{"formula": "C (interstitial) at the (110) NiAl // (0001) Ru coincidence interface", "case": "one impurity atom per 0.93 nm², near-coincidence match of 8:15 surface cells, in-plane rotation 30°, misfit accommodated by straining the ruthenium -0.2% and -2.2%", "xc": "r²SCAN", "remark": "this method missed its lab check; an idealized interface, with no sites tried inside the Ru; the conductor would break within itself first", "Rice-Wang change in work of separation per solute atom, solute on the Ru fracture surface (negative if embrittling) [eV]": -0.53, "ΔW_sep (solute on the Ru fracture surface) [J m⁻²]": -0.09}
{"formula": "Ag at the (10-12)[1-210] symmetric tilt grain boundary of hcp Ru", "case": "Γ = 1/0.69 atoms/nm²", "xc": "RPBE", "remark": "only its sign in r2SCAN was checked against measurements", "free-surface minus interface segregation energy per solute atom (Rice-Wang, negative = embrittling), with the solute at its as-cleaved surface site [eV]": -0.40}
{"formula": "P_Ru substitutional defect at the coincidence-site interface of RuAl(110) and TiN(111) with Ti termination of TiN", "case": "one impurity atom per 1.64 nm², near-coincidence match of 13:21 surface cells, in-plane rotation 11.3°, misfit accommodated by straining TiN 1.7% and -1.2%", "xc": "r²SCAN", "remark": "this method missed its lab check; an idealized interface, with no sites tried inside the TiN; a lower, rearranged form isn't counted; the conductor would break within itself first", "effect of solute on work of separation, per solute atom, Rice-Wang (positive = cohesion-enhancing, negative = embrittling), RuAl-side fracture surface carrying the solute [eV]": -1.35, "ΔW_sep/A, solute on the RuAl fracture surface [J m⁻²]": -0.13}
{"formula": "Ag impurity in the bcc-Mo Σ3(110) twist GB", "case": "Γ = 1/0.84 atoms/nm²", "xc": "RPBE", "remark": "only its sign in r2SCAN was checked against measurements", "solute-induced change in the work of separation per solute atom in the Rice-Wang model, lowest-energy site on either fracture surface (negative = embrittling) [eV]": -1.80}
{"formula": "tantalum at the coincidence-lattice interface of copper (111) with the nitrogen-terminated (0001) face of WC-type TaN", "case": "one impurity atom per 0.66 nm², near-coincidence match of 4:3 surface cells, in-plane rotation 30°, misfit accommodated by straining TaN -0.6% and -0.6%", "xc": "RPBE", "remark": "the same calculation in r2SCAN missed its lab check; an idealized interface, with no sites tried inside the TaN; the two sides sheared, so it depends on the coverage; the fracture surfaces are metastable", "Rice-Wang change in work of separation per solute atom, solute on the Cu fracture surface (negative if embrittling) [eV]": 3.01}
{"formula": "Zn at the Σ5 (001) twist grain boundary in fcc Cu", "case": "one solute atom per 0.64 nm²", "xc": "PBEsol", "remark": "only its sign in r2SCAN was checked against measurements", "solute-induced change in the work of separation per solute atom in the Rice-Wang model, lowest-energy site on either fracture surface (negative = embrittling) [eV]": -0.16}
{"formula": "Al at the Σ5 (001) twist grain boundary in fcc Ir", "case": "Γ = 1/0.74 atoms/nm²", "xc": "PBEsol", "remark": "only its sign in r2SCAN was checked against measurements", "free-surface minus interface segregation energy per solute atom (Rice-Wang, negative = embrittling), with the solute at its as-cleaved surface site [eV]": -0.16}
{"formula": "interstitial O atom at the (131) twin interface of TiSi2 (C54)", "case": "1 solute atom per 0.73 nm², axes chosen with a < b < c", "xc": "PBEsol", "remark": "not checked against measurements", "solute-induced change in the work of separation per solute atom in the Rice-Wang model, lowest-energy site on either fracture surface (negative = embrittling) [eV]": -2.11}